Computed values

Ru in bcc Mo (at the Σ13 (510)[001] STGB) (substitutional at Mo site, 1.32 solute atoms/nm²) was studied in LAK + Landauer transport (remark: the same calculation in r2SCAN missed its lab check on pure metals' clean boundaries; may not be converged), where its ΔRA relative to the clean boundary equals -0.015 fΩ m², its areal resistance equals 0.610 fΩ m², its mean probability of electron backscattering at the interface equals 42.1 % and its Landauer conductance per unit cross-sectional area equals 0.6900 ×10¹⁵ S/m².